formula  case  theory  remark  reverse activation energy from the adsorbed products [eV]
otherwise clean silicon (001) surface with (2×1) terraces separated by rebonded SB steps  reaction CH3* + H* → CH4(g) (recombinative desorption) at the two atoms of the upper terrace's last dimer (Si-CH3 and Si-H), lateral cell area of 4.73 nm²  rev-vdW-DF2//r2SCAN+rVV10  r2SCAN+rVV10 missed its lab check on barriers; its electronic state is in doubt; the steps were kept buckled, though a level form with spins is lower in some methods  1.16